A (001)-oriented surface of intermetallic MgPt2Au [P2/m, No. 10] was studied in r2SCAN, where its work function equals 5.36 eV.

A (11-20)-oriented surface of yttrium cobalt boride (YCo3B2) [P6/mmm, No. 191] was studied in r2SCAN, where its work function equals 4.10 eV.

The (001) surface of BaSi [Pnma] was studied in PBE, where its work function equals 2.54 eV.

The (102) surface of AcPt2Si2 [I4/mmm] was studied in r2SCAN, where its work function equals 4.06 eV.